First-principles data

[r2SCAN+rVV10] MgCdSeS (P3m1): average Mg Bader charge = 1.67 e, average Cd Bader charge = 0.83 e, average Se Bader charge = -1.02 e, average S Bader charge = -1.48 e
[DFT-r2SCAN] TaNbNi4Ir2 (Amm2): bulk modulus B = 270 GPa
[DFT-r2SCAN] Y5Cu4Al (P4/mmm): shortest Y–Cu bond length = 2.98 angstrom, shortest Y–Al bond length = 3.12 angstrom
[DFT-r2SCAN] Li₉NS₃ (Pm-3m, No. 221): average electron effective mass = 0.39 mₑ
[DFT-r2SCAN] LaZn₃As₃ (Ama2, No. 40): 5d orbital population per La atom (occupied states) = 2.0, 4f orbital population per La atom (occupied states) = 0.2, normalized first moment of the occupied La 4f projected density of states about the VBM = -1.78 eV, 3d orbital population per Zn atom (occupied states) = 10, normalized first moment of the occupied Zn 3d projected density of states about the VBM = -7.33 eV, 4s orbital population per As atom (occupied states) = 1.7
[DFT-r2SCAN] Cs₂Mg(SO₄)₂·6H₂O (P2₁/c, No. 14): electron DOS effective mass = 0.51 mₑ, effective DOS Nc (T = 300 K) = 9e+18 cm⁻³, energy separation between the two lowest conduction bands = 0.79 eV, mh = 34 mₑ, mh* (DOS) = 19 mₑ, effective valence band density of states (300 K) = 2e+21 cm⁻³
[DFT-r2SCAN] ThNiPH (P4/nmm, No. 129): bulk resistivity times mean free path along the axis where the product is largest = 145 ×10⁻¹⁶ Ω m²
[DFT-r2SCAN] ScMgPd₁₄ (P4/mmm, No. 123): scandium electric field gradient (Vzz) = -0.38 ×10²¹ V/m², (Vxx − Vyy)/Vzz at the Sc site = 0.00, Sc NQCC (absolute value) = 2.04 MHz, highest NQR transition frequency for Sc = 0.437 MHz, magnesium electric field gradient (Vzz) = -0.03 ×10²¹ V/m²